{"formula": "NbWV2S8", "sg": "Pmm2", "case": "neutral Nb interstitial, supercell size: 24 atoms", "xc": "rVV10", "largest displacement of a host atom [Å]": 0.143}
{"formula": "TiCoAl2 (11-20)", "sg": "R3m", "case": "8.5 Å thick film", "xc": "DFT-r2SCAN", "density of states N(E) averaged over approximately EF ± 0.2 eV [states/eV per atom]": 0.754}
{"formula": "ordered PbS0.2Se0.8 (110)", "sg": "I4/m", "case": "13.6 Å thick film", "xc": "rSCAN", "electron affinity [eV]": 3.6}
{"formula": "Al2B3As3Sb2", "sg": "C2", "case": "substitutional Ga on the Al site (site 2 of 2), 1 of 10 replaced", "xc": "DFT-HSE06", "density of states N(E) averaged over approximately EF ± 0.4 eV [states/eV per atom]": 0.028}
{"formula": "Ti5Mo3", "sg": "P4/mmm", "xc": "DFT-HSE06", "remark": "doubtful: it includes the strain energy of another functional's geometry", "enthalpy of formation [eV atom⁻¹]": 0.0}
{"formula": "PtNiCuAl3", "sg": "P3m1", "case": "neutral Pt vacancy, supercell size: 36 atoms", "xc": "DFT-PBEsol", "density of states N(E) averaged over approximately EF ± 0.4 eV [states/eV per atom]": 0.274}
{"formula": "Mg2Zn3SSe4", "sg": "R3m", "xc": "DFT-PBEsol", "Debye temperature from elastic constants [K]": 262.2}
{"formula": "YAg7Al5", "sg": "C2", "case": "neutral Ag on the Al site (site 1 of 3), pure-element reservoirs, 26-atom supercell", "xc": "MS0", "remark": "doubtful: it includes the strain energy of another functional's geometry", "ΔEf [eV]": -0.1}
{"formula": "BePbZn6S8", "sg": "Cm", "xc": "PBE0", "calculated width of the largest electronic gap close to EF [eV]": 2.221, "calculated energy separation between the highest filled and lowest empty states [eV]": 2.221}
{"formula": "Ti6Ga2C", "sg": "P-62m", "case": "neutral C-on-Ga antisite, 27-atom cell", "xc": "DFT-PBEsol", "density of states N(E) averaged over approximately EF ± 0.4 eV [states/eV per atom]": 0.947}
{"formula": "LaZnAl", "sg": "C2/m", "case": "(110) surface, 7.9 Å film", "xc": "r²SCAN+SOC", "remark": "doubtful: it includes the strain energy of another functional's geometry", "surface energy [J/m²]": 1.4}
{"formula": "SnGe5", "sg": "P63mc", "case": "P substituting for Ge (site 4 of 5), 1 in 40", "xc": "DFT-PBEsol", "remark": "doubtful: the moment doesn't fit the electron count, so bands are partly filled on this k-mesh", "total magnetization of the cell [μB]": 0.742, "maximum local spin moment [μB]": 0.050}